Calculated properties

r2SCAN gives SrHf2TaS6 (C2/m, #12) a density of 5.74 g/cm³, a cohesive energy of 5.76 eV/atom and a states at Fermi level of 0.26 per eV per atom. r2SCAN gives PmInSe2 (R-3m, #166) a density of 5.78 g/cm³ and an energy above competing phases of 54 meV/atom. r2SCAN gives BiScO3 (R3m, #160) a density of 6.83 g/cm³, an energy above competing phases of 47 meV/atom and a cohesive energy of 5.49 eV/atom. r2SCAN predicts that YAg (Pm-3m, #221) has a density of 6.86 g/cm³, an energy above competing phases of -43 meV/atom, a cohesive energy of 3.82 eV/atom and a states at Fermi level of 0.56 per eV per atom. r2SCAN predicts that YbNiN (P42/mmc, #131) has a density of 9.75 g/cm³, an energy above competing phases of 88 meV/atom, a cohesive energy of 4.78 eV/atom and a states at Fermi level of 0.94 per eV per atom. r2SCAN predicts that CaInBr3 (Cmcm, #63) has a density of 3.99 g/cm³, an energy above competing phases of -7 meV/atom and a cohesive energy of 3.39 eV/atom. r2SCAN gives LiMg2Si (Fm-3m, #225) a density of 1.95 g/cm³, an energy above competing phases of 191 meV/atom, a cohesive energy of 2.44 eV/atom and a states at Fermi level of 0.46 per eV per atom. r2SCAN gives anti-ReO3-type Na3N a density of 1.32 g/cm³, a cohesive energy of 1.81 eV/atom and a states at Fermi level of 0.106 per eV per atom. r²SCAN+D4 gives gamma-NH4Br a density of 2.47 g/cm³ and an energy above competing phases of -91 meV/atom. Measurements on NH4Br (cubic, Pm-3m) find a density of 2429 kg/m³, or 2.429 g/cm³ (298 K). r2SCAN predicts that NbRe (Pm-3m, #221) has a density of 14.27 g/cm³, an energy above competing phases of -84 meV/atom, a cohesive energy of 7.34 eV/atom and a states at Fermi level of 0.22 per eV per atom. In the lab, Nb0.5Re0.5 (alloy, σ, P42/mnm) shows a density of 14.4 g/cm³. r²SCAN+rVV10 gives Cs2AgScCl6 (Fm-3m, #225) a density of 3.75 g/cm³, an energy above competing phases of -19 meV/atom and a cohesive energy of 3.86 eV/atom. LDA gives Ca3Ru(CN)4 (P-1, #2) a density of 3.16 g/cm³. PBE predicts that Na2ZnSi5 (I-42d) has a density of 2.71 g/cm³, an energy above competing phases of 10 meV/atom and a cohesive energy of 3.27 eV/atom. r²SCAN+rVV10 gives RbPN2 (I-42d) a density of 4.62 g/cm³, an energy above competing phases of -18 meV/atom and a cohesive energy of 4.20 eV/atom. r²SCAN+rVV10 predicts that BaSrTi2O6 (Cm) has a density of 5.62 g/cm³, an energy above competing phases of 2 meV/atom and a cohesive energy of 6.62 eV/atom. r2SCAN predicts that AcRu2In2B (P4/mmm, #123) has a density of 9.55 g/cm³, an energy above competing phases of 37 meV/atom, a cohesive energy of 4.94 eV/atom and a states at Fermi level of 0.26 per eV per atom. r²SCAN+rVV10 predicts that Sn3Se2Br2 (P21/m) has a density of 5.40 g/cm³ and a cohesive energy of 3.28 eV/atom. r²SCAN+U predicts that NaFeF3 (Cc, #9) has a density of 3.61 g/cm³ and an energy above competing phases of 9 meV/atom. r2SCAN predicts that LaRuSn (Pnma, #62) has a density of 8.51 g/cm³, an energy above competing phases of 42 meV/atom, a cohesive energy of 5.08 eV/atom and a states at Fermi level of 0.61 per eV per atom. r2SCAN gives NaPd2Si2 (I4/mmm) a density of 5.75 g/cm³, an energy above competing phases of 23 meV/atom, a cohesive energy of 4.22 eV/atom and a states at Fermi level of 0.38 per eV per atom. r²SCAN+rVV10 gives ScCoSi2 (Cmcm, #63) a density of 4.53 g/cm³, an energy above competing phases of 59 meV/atom, a cohesive energy of 5.38 eV/atom and a states at Fermi level of 0.45 per eV per atom. r²SCAN+rVV10 gives Sc2NCl (P63/mmc, #194) a density of 3.96 g/cm³, an energy above competing phases of 82 meV/atom, a cohesive energy of 5.58 eV/atom and a states at Fermi level of 0.22 per eV per atom. r2SCAN predicts that AuBiAs6P8 (Pnma, #62) has a density of 4.73 g/cm³, an energy above competing phases of 20 meV/atom and a cohesive energy of 3.15 eV/atom. r²SCAN+rVV10 predicts that ZrNSe (P-3m1, #164) has a density of 5.96 g/cm³, an energy above competing phases of 204 meV/atom, a cohesive energy of 5.92 eV/atom and a states at Fermi level of 0.19 per eV per atom. r2SCAN gives PbHgS2 (R-3m, #166) a density of 8.27 g/cm³. r²SCAN+rVV10 predicts that K2NiCl6 (Fm-3m, #225) has a density of 2.75 g/cm³, an energy above competing phases of -29 meV/atom and a cohesive energy of 3.10 eV/atom. r2SCAN predicts that LiSrGa3 (R-3m, #166) has a density of 4.68 g/cm³, an energy above competing phases of 1 meV/atom, a cohesive energy of 2.88 eV/atom and a states at Fermi level of 0.29 per eV per atom. r²SCAN+rVV10 gives NaGeBr3 (R3c) a density of 3.76 g/cm³ and a cohesive energy of 2.97 eV/atom. r2SCAN gives cubic perovskite NaMgF3 a density of 2.95 g/cm³, an energy above competing phases of 50 meV/atom and a cohesive energy of 4.55 eV/atom. In the lab, NaMgF3 (orthorhombic perovskite, Pnma) shows a density of 3.058 g/cm³ (298 K). r²SCAN+rVV10 predicts that AgWO3(OH)·H2O (P21, #4) has a density of 6.32 g/cm³, an energy above competing phases of 36 meV/atom and a cohesive energy of 4.70 eV/atom. r2SCAN predicts that Na4Ga7N6 (P3m1, #156) has a density of 4.12 g/cm³, a cohesive energy of 3.50 eV/atom and a states at Fermi level of 0.168 per eV per atom. r2SCAN gives Si2B3O4N3 (C2, #5) (no spin) a density of 2.43 g/cm³ and a cohesive energy of 6.63 eV/atom.